{"formula": "Cr2PaTiO8", "sg": "No. 119", "xc": "r2SCAN+U", "energy above hull [meV/atom]": 267, "density [g/cm³]": 5.91, "formation energy with spin-orbit coupling [eV/atom]": -2.738}